Crystal  Case  Functional  Remark  out-of-plane IR intensity per cell [km/mol]
amorphous InGaZnO4 surface with 6.9 OH groups per nm²  band of the symmetric Ga-O stretch of OH bonded to Ga and W (mixed with the bend of OH bonded to Ga and W; one mode per cell) at the reacting site after the step O-WF5* + H2O → O-WF4(OH)* + HF (earlier: WF6 binds at O-H and loses F as HF), 1.2 nm² cell  DFT (PBEsol)  not checked against measurements; one small patch, and a learned potential made the glass; the product may have lower forms  5.4
Si(100)-(2×1) surface made up of H–Si–Si–NH2 dimers with all NH2 groups on one side of the row  band of the scissor of NH2 bonded to Hf and Si (one mode per cell) at the reacting site after the step N-H* + HfCl4 → N-HfCl3* + HCl, 1.2 nm² cell  rev-vdW-DF2  not checked against measurements; the product may have lower forms  1.4
hydroxylated monoclinic HfO2(-111), with 2.3 terminal OH and 2.3 bridging OH per nm²  band of the bend of OH bonded to two Hf (the highest in wavenumber of 5 such; one mode per cell) at the reacting site after the step O-H* + TiCl4 → O-TiCl3* + HCl, 1.3 nm² cell  rev-vdW-DF2  not checked against measurements; the product may have lower forms  0.8
(110) face of GaAs whose topmost Ga atoms each carry one OH and whose topmost As atoms each carry one H  band of the bend of OH bonded to Ga (4 modes per cell) at the reacting site before the step O-H* + SiMe3(NMe2) → O-SiMe3* + HNMe2, 1.4 nm² cell  DFT (PBEsol)  not checked against measurements  73